DFT results

| Crystal | Symmetry | Functional | Result |
|---|---|---|---|
| silver chromium titanium sulfide Ag3Cr3TiS8 | Cm | r²SCAN | stiffness coefficient c46 8.6 GPa |
| Mg5Rh4Ir intermetallic | P4/mmm | r²SCAN | interband ε2 at 0.5 eV 38; interband ε2 at 0.75 eV 19; interband ε2 at 1 eV 9.6; interband ε2 at 1.25 eV 7.2; interband ε2 at 1.5 eV 7.8; interband ε2 at 2 eV 8.5 |